First-principles data

Q: What does r2SCAN give for Fe$_{4}$RuZr$_{5}$ (P4/mmm)?
A: The total magnetic moment per atom is 0.32 μB/atom.

Q: What does r2SCAN give for the Co$_{3}$Cu$_{4}$ (100) surface (I4mm) (film thickness 5.0 Å)?
A: The total magnetic moment per atom is 0.84 μB/atom.

Task: estimate the PBEsol result for Al$_{3}$Co$_{3}$Ga (R$\bar{3}$m).
Answer: total magnetic moment per atom 0.10 μB/atom

Task: estimate the HSE12s result for a (100) film of Fe2CoPdNi2 (about 11 Å thick (on the ordered crystal's own axes), with Ir for the outermost Ni).
Answer: total magnetic moment per atom 1.84 μB/atom

Task: estimate the r2SCAN result for the Al$_{5}$Co$_{6}$Ta (010) surface (Cmmm) (film thickness 12.2 Å).
Answer: total magnetic moment per atom 0.28 μB/atom

Q: What does HSE06 give for the D019 Co$_{3}$Pt (0001) surface (film thickness 8.2 Å)?
A: The total magnetic moment per atom is 1.68 μB/atom.

Task: estimate the HSE06 result for the CoIr$_{8}$Rh$_{2}$ (100) surface (C2/m) (film thickness 13.2 Å).
Answer: total magnetic moment per atom 0.27 μB/atom

Q: What does WC give for the Cu$_{5}$Ni (11$\bar{2}$0) surface (P$\bar{3}$m1) (film thickness 6.3 Å)?
A: The total magnetic moment per atom is 0.06 μB/atom.

Q: What does r2SCAN give for MnN$_{3}$Sr$_{3}$ (P6$_{3}$/m)?
A: The total magnetic moment per atom is 0.29 μB/atom.

Task: estimate the WC result for the MnTiV$_{2}$ (100) surface (Immm) (film thickness 8.8 Å).
Answer: total magnetic moment per atom 0.31 μB/atom

Task: estimate the r2SCAN result for AmClO (P4/nmm).
Answer: total magnetic moment per atom 2.00 μB/atom

Task: estimate the r2SCAN result for Au$_{2}$Co$_{3}$Cu$_{2}$Sc$_{2}$ (Fmm2).
Answer: total magnetic moment per atom 0.40 μB/atom